AgMg₂InSe₄ (Pmn2₁, no. 31); r²SCAN; E_form -1.00 eV atom⁻¹
HP-LaPdSn; r²SCAN; E_form -0.98 eV atom⁻¹